{"formula": "a-In–Ga–Zn–O with cation ratio In:Ga:Zn = 1:1:4", "case": "Zn atom (bonded to 4 O; 3.24 Å from the defect) at an O vacancy (charge 0; the missing O was bonded to 1 In, 1 Ga and 1 Zn; nearest metals In at 1.9 Å, Zn at 2.0 Å, Ga at 2.0 Å, Zn at 3.2 Å and Zn at 3.3 Å)", "xc": "LAK on r2SCAN geometries", "remark": "such values missed their lab check; a learned potential made the glass; it may ionize in a larger cell", "quadrupole coupling C_Q of ⁶⁷Zn [MHz]": 8.4}
{"formula": "In-Zn-O in the amorphous phase (In:Zn at. ratio 1:2)", "case": "Zn atom (bonded to 4 O; 3.93 Å from the defect) at interstitial H (charge +1; as a hydroxyl; nearest metals Zn at 2.4 Å, Zn at 2.6 Å, Zn at 2.6 Å, In at 2.7 Å and In at 2.8 Å)", "xc": "DFT-r2SCAN", "remark": "such values missed their lab check; a learned potential made the glass", "quadrupole coupling C_Q of ⁶⁷Zn [MHz]": 25.2, "field-gradient asymmetry η": 0.31}
{"formula": "In-Zn-O in the amorphous phase (In:Zn at. ratio 1:3)", "case": "Zn atom (bonded to 3 O at 1.91 to 1.95 Å), defect-free, quenched sample 3", "xc": "r2SCAN with semicore states", "remark": "such values missed their lab check; a learned potential made the glass", "quadrupole coupling C_Q of ⁶⁷Zn [MHz]": 47.9}
{"formula": "amorphous InGaZnO4 of low density (4.75 g/cm³)", "case": "Zn atom (bonded to 3 O; to 4 O without the defect; 2.49 Å from the defect) at an O vacancy holding one H (charge +1; as H on metal; the missing O was bonded to 2 In and 1 Zn; nearest metals In at 2.1 Å, Zn at 2.5 Å, In at 2.6 Å, Zn at 2.9 Å and Zn at 3.7 Å)", "xc": "HSE06 on r2SCAN geometries", "remark": "such values missed their lab check; a learned potential made the glass", "quadrupole coupling C_Q of ⁶⁷Zn [MHz]": 58.7}
{"formula": "amorphous In-Ga-Zn oxide (In:Ga:Zn = 2:1:1)", "case": "Zn atom (bonded to 5 O at 1.89 to 2.49 Å), defect-free, quenched sample 3", "xc": "HSE06 on r2SCAN geometries", "remark": "such values missed their lab check; a learned potential made the glass", "quadrupole coupling C_Q of ⁶⁷Zn [MHz]": -24.5}
{"formula": "amorphous In-Ga-Zn oxide (In:Ga:Zn = 5:1:6)", "case": "Zn atom (bonded to 4 O; to 5 O without the defect; 3.67 Å from the defect) at an O vacancy (charge 0; the missing O was bonded to 1 In, 1 Ga and 2 Zn; nearest metals Ga at 1.5 Å, In at 2.0 Å, Zn at 2.1 Å, Zn at 2.8 Å and Zn at 2.9 Å)", "xc": "DFT-r2SCAN", "remark": "such values missed their lab check; a learned potential made the glass", "quadrupole coupling C_Q of ⁶⁷Zn [MHz]": 18.2, "field-gradient asymmetry η": 0.55}
{"formula": "Ga-Zn-O in the amorphous phase (Ga:Zn at. ratio 1:5)", "case": "Zn atom (bonded to 3 O; to 4 O without the defect; 3.64 Å from the defect) at interstitial H (charge -1; as a hydroxyl; nearest metals Zn at 2.4 Å, Zn at 2.4 Å, Zn at 2.6 Å, Zn at 2.6 Å and Zn at 3.3 Å)", "xc": "LAK on r2SCAN geometries", "remark": "such values missed their lab check; a learned potential made the glass; it may ionize in a larger cell; metals trap two of the electrons, and in HSE06 such forms are almost never as stable as charge +1; includes a lasting rearrangement of the glass", "quadrupole coupling C_Q of ⁶⁷Zn [MHz]": 20.3}
{"formula": "a-In–Ga–Zn–O with cation ratio In:Ga:Zn = 4:2:3", "case": "Zn atom (bonded to 4 O at 1.95 to 2.02 Å), defect-free, quenched sample 5", "xc": "DFT-r2SCAN", "remark": "such values missed their lab check; a learned potential made the glass", "quadrupole coupling C_Q of ⁶⁷Zn [MHz]": 19.0, "field-gradient asymmetry η": 0.51}
{"formula": "Ga-Zn-O in the amorphous phase (Ga:Zn at. ratio 5:1)", "case": "Zn atom (bonded to 5 O at 1.95 to 2.18 Å), defect-free, quenched sample 1", "xc": "LAK on r2SCAN geometries", "remark": "such values missed their lab check; a learned potential made the glass", "quadrupole coupling C_Q of ⁶⁷Zn [MHz]": 21.7}
{"formula": "a-In–Ga–Zn–O with cation ratio In:Ga:Zn = 5:1:3", "case": "Zn atom (bonded to 4 O at 1.94 to 2.10 Å), defect-free, quenched sample 2", "xc": "DFT-r2SCAN", "remark": "such values missed their lab check; a learned potential made the glass", "quadrupole coupling C_Q of ⁶⁷Zn [MHz]": 14.4, "field-gradient asymmetry η": 0.77}
{"formula": "a-In–Ga–Zn–O with cation ratio In:Ga:Zn = 1:1:2", "case": "Zn atom (bonded to 4 O; to 5 O without the defect; 2.58 Å from the defect) at an O vacancy holding two H (charge +2; as one H on metal and a hydroxyl; the missing O was bonded to 1 In and 3 Zn; nearest metals Zn at 2.0 Å, Zn at 2.0 Å, In at 2.1 Å, Zn at 2.4 Å and Zn at 3.6 Å)", "xc": "DFT-r2SCAN", "remark": "such values missed their lab check; a learned potential made the glass", "quadrupole coupling C_Q of ⁶⁷Zn [MHz]": -26.0, "field-gradient asymmetry η": 0.84}
{"formula": "In-Zn-O in the amorphous phase (In:Zn at. ratio 1:5)", "case": "Zn atom (bonded to 5 O; 3.58 Å from the defect) at an O vacancy (charge 0; the missing O was bonded to 3 In and 2 Zn; nearest metals In at 1.5 Å, Zn at 2.2 Å, Zn at 2.3 Å, In at 2.6 Å and In at 2.6 Å)", "xc": "LAK on r2SCAN geometries", "remark": "such values missed their lab check; a learned potential made the glass", "quadrupole coupling C_Q of ⁶⁷Zn [MHz]": 15.3}
{"formula": "amorphous Ga-Zn oxide (Ga:Zn = 1:2)", "case": "Zn atom (with a share of the trapped electrons; neighbours O at 1.98, 2.00 and 2.07 Å; nearest metal Ga at 2.35 Å; 5.37 Å from the defect) at an O vacancy holding one H (charge -1; as H on metal; the missing O was bonded to 2 Ga and 1 Zn; nearest metals Zn at 1.6 Å, Ga at 1.8 Å, Zn at 3.0 Å, Ga at 3.2 Å and Zn at 3.3 Å)", "xc": "DFT-r2SCAN", "remark": "such values missed their lab check; a learned potential made the glass; metals trap two of the electrons, and in HSE06 such forms are almost never as stable as charge +1; the sign means little, as η is near 1", "quadrupole coupling C_Q of ⁶⁷Zn [MHz]": -18.9, "field-gradient asymmetry η": 0.99}
{"formula": "amorphous In-Ga-Zn oxide (In:Ga:Zn = 1:4:1)", "case": "Zn atom (bonded to 5 O at 1.90 to 2.43 Å), defect-free, quenched sample 2", "xc": "r2SCAN with semicore states", "remark": "such values missed their lab check; a learned potential made the glass", "quadrupole coupling C_Q of ⁶⁷Zn [MHz]": -7.9}
{"formula": "a-In–Ga–Zn–O with cation ratio In:Ga:Zn = 1:3:2", "case": "Zn atom (bonded to 4 O; 3.98 Å from the defect) at an O vacancy holding one H (charge -1; as H on metal; the missing O was bonded to 1 In, 1 Ga and 1 Zn; nearest metals Zn at 1.5 Å, Ga at 1.6 Å, In at 2.4 Å, Ga at 3.1 Å and Zn at 3.3 Å)", "xc": "LAK on r2SCAN geometries", "remark": "such values missed their lab check; a learned potential made the glass; the structure isn't a minimum in HSE06; metals trap two of the electrons, and in HSE06 such forms are almost never as stable as charge +1", "quadrupole coupling C_Q of ⁶⁷Zn [MHz]": 13.2}
{"formula": "a-In–Ga–Zn–O with cation ratio In:Ga:Zn = 1:3:6", "case": "Zn atom (bonded to 4 O; 2.68 Å from the defect) at interstitial H (charge -1; as a hydroxyl; nearest metals Zn at 2.4 Å, Zn at 2.7 Å, In at 2.7 Å, In at 2.7 Å and In at 2.8 Å)", "xc": "HSE06 on r2SCAN geometries", "remark": "such values missed their lab check; a learned potential made the glass; metals trap two of the electrons, and in HSE06 such forms are almost never as stable as charge +1; includes a lasting rearrangement of the glass", "quadrupole coupling C_Q of ⁶⁷Zn [MHz]": 14.0}
{"formula": "a-In–Ga–Zn–O with cation ratio In:Ga:Zn = 2:1:3", "case": "Zn atom (bonded to 4 O; 3.48 Å from the defect) (the higher in coupling of 2 such) at an O vacancy (charge 0; the missing O was bonded to 2 In and 1 Zn; nearest metals Zn at 1.7 Å, In at 1.9 Å, In at 2.1 Å, In at 3.3 Å and Zn at 3.5 Å)", "xc": "DFT-r2SCAN", "remark": "such values missed their lab check; a learned potential made the glass; it may ionize in a larger cell", "quadrupole coupling C_Q of ⁶⁷Zn [MHz]": 23.1, "field-gradient asymmetry η": 0.53}